DFT results

Formula, Space group, Method, Remark, Energy difference ΔE with respect to the Immm ordered configuration [meV per atom]
ordered Hf₀.₂₅Zr₀.₇₅O₂, Pmm2, PBEsol, doubtful: it includes the strain energy of another functional's geometry, 0.054
ordered Sn₀.₇₅Ge₀.₂₅O₂, Pmm2, WC, doubtful: it includes the strain energy of another functional's geometry, 7.353